Crystal & Case & Functional & Remark & Result \\
\hline
Ge(111), with one H on each top Ge atom & etch step (*Ge)SiHCl2 + HF(g) → *GeH + SiHCl2F(g) (HF breaking the last Si-Ge back bond), 1.25 nm² cell & transition-state theory on r2SCAN+rVV10 & this method missed its lab check on barriers & log₁₀ of the barrier-crossing rate (s⁻¹ per free site) from the gas phase at 25 °C and 1 Torr -16.9; log₁₀ of the barrier-crossing rate (s⁻¹ per free site) from the gas phase at 250 °C and 1 Torr -8.5; log₁₀ of the barrier-crossing rate (s⁻¹ per free site) from the gas phase at 600 °C and 1 Torr -3.9; log₁₀ of the surface reaction rate constant k (s⁻¹) from the adsorbed state at 25 °C -11.3; log₁₀ of the surface reaction rate constant k (s⁻¹) from the adsorbed state at 250 °C -1.5 \\
metal-ferroelectric-metal stack of (111)-oriented Pca2_1 Hf₀.₅Zr₀.₅O₂ and Ir(111) electrodes at zero bias & 6 cation planes thick, ordered alloy, fcc Ir strained to fit the film, abrupt single-domain model, polarization counted from cubic fluorite, with 1/2 O added for each outermost cation at its top interface, polarized toward the top interface & PBEsol on r2SCAN+rVV10 geometries & not checked against measurements & out-of-plane internal field E_int in the film (positive if parallel to the polarization) 2.6 MV/cm \\
interstitial H near the interface of Al2O3 on Al0.25Ga0.75N(0001) & 5.1 Å into the amorphous Al2O3 from interface 1, the Ga face, (0001), of Al0.25Ga0.75N against Al2O3, bonded to 1 O at charge +1, bonded to 2 Al at charge -1 & HSE06 & one site in one model; a metastable level; the H stays a proton, with its electrons on the stack's own atoms; its depth differs with its charge; this method missed its lab check & 0/-1 trap level above the Al₀.₂₅Ga₀.₇₅N valence band edge 1.50 eV; E_c − E(0/-1), Al₀.₂₅Ga₀.₇₅N 2.22 eV; 0/-1 CTL referenced to the VBM of amorphous Al₂O₃ 2.12 eV; depth of the (0/-1) defect level below the conduction band edge of amorphous Al₂O₃ 3.31 eV \\
loss of one H atom from adsorbed (CH₃)₃CNH₂ to the Ru(0001) surface, leaving CH₃C(CH₂)(CH₃)NH₂* and H*, at a PF₃ precoverage of 2.9 per nm² & 1.02 nm² surface supercell & rev-vdW-DF2 & this method missed its lab check on clean surfaces' barriers & activation energy from the adsorbed reactant 0.72 eV; ΔΔE_TS (covered − clean, each vs. gas phase) -0.10 eV \\
fluorinated β-Ga2O3(010), with 2.9 terminal F and 8.7 bridging F per nm² & etch step *GaF3 + HCl(g) → *GaF3-Cl + H (on 1 O), where Cl is shared with Ga (HCl splitting its H-Cl bond), 1.37 nm² cell & HSE06-D3(BJ)//r2SCAN+rVV10 & not checked against measurements; the surface is metastable, as it has a lower form & activation barrier relative to the adsorbed reactants 1.50 eV; transition-state energy relative to the separated reactants 0.88 eV \\
amorphous In-Ga-Zn oxide (In:Ga:Zn = 1:1:4) & O atom (bonded to 1 Ga and 3 Zn at 1.86 to 2.10 Å), defect-free, quenched sample 5 & r2SCAN & such values missed their lab check; a learned potential made the glass & nuclear quadrupole coupling constant C_Q of ¹⁷O 4.21 MHz; EFG tensor asymmetry 0.40 \\
Al–Me-amd bond scission in Al(Me-amd)I2* to AlI₂* + Me-amd* on the Al/Co-terminated CoAl(110) slab & Me-amd: N,N'-dimethylacetamidinate & harmonic transition-state theory on rev-vdW-DF2 & this method missed its lab check on barriers; close to its periodic image, so may depend on the cell's size; only an estimate, as no saddle converged; further bonds break past the saddle & log10 of the reactive sticking coefficient at 300 °C -0.2 \\
gaseous AsF2Cl & name: chlorodifluoroarsine & binary-encounter-Bethe (BEB) theory on G0W0 levels//ωB97X-D3(BJ) & this method missed its lab check & peak electron-impact total ionization cross section (TICS) 8.56 Å² \\
vacant O site with H introduced at the defect near the boundary between HfO₂ and (001)-oriented Si & in amorphous HfO₂, 1.1 Å from interface 1, where the upper (001) face of Si meets HfO₂ & HISS & one site in one model; includes a wider rearrangement of the stack; its depth differs with its charge; the same calculation in HSE06 missed its lab check & energy of the +1/-1 charge transition level above the valence-band maximum of silicon 1.35 eV \\
diamond cubic elemental silicon & substitutional tellurium atom neighboring a substitutional tin atom (Te_Si–Sn_Si), charge 0, atom: Si with 3 Si at 2.33 to 2.34 Å and 1 Te at 2.63 Å, 2.6 Å from the defect & r2SCAN ΔSCF & such values missed their lab check; one k-point can split like atoms by about 0.3 eV; the frozen core may make Si's shifts 10 to 20% too large; less sure, as charge may have moved towards the hole & Si 2p core-level shift relative to the perfect crystal 0.20 eV; screening contribution to the Si 2p binding-energy shift with respect to the pristine crystal -0.42 eV \\
aqueous cleavage of the Si-O bond of Si(OH)3-OPO(OH)2 (a cluster model of phosphosilicate glass) by F⁻ with NH4⁺ & associative reaction path, 1 M etchant as a preformed complex, 3 added explicit waters & ωB97M-V/SMD//B3LYP-D4 & this method missed its lab check & electronic complexation energy (reactant complex minus separated reactants) -96.2 kJ mol⁻¹; electronic energy of TS1 (Si–F bond formation) relative to the isolated reactants -73.1 kJ mol⁻¹; E_elec rel. to isolated reactants (INT, adduct) -117.7 kJ mol⁻¹; relative electronic energy of TS2 (Si-O scission, separated reactants as zero) -103.1 kJ mol⁻¹; electronic energy ΔE of the product complex referenced to the free reactants -117.8 kJ mol⁻¹ \\
lone Na adatom on the bare (010) face of NiSi (space group No. 62 in the Pnma setting, b shortest) & - & r2SCAN+rVV10 & the thin slab distorts; the surface is metastable, as it has a lower form & adatom–Si bond length (shortest) at the lowest-barrier diffusion transition state 2.90 Å; z_TS − z_top(clean) for the lowest-barrier hop 2.30 Å; q_Bader(TS), lowest-barrier hop 0.84 e; absolute Hirshfeld spin moment of the adatom at the saddle point of the easiest hop 0.00 μ_B \\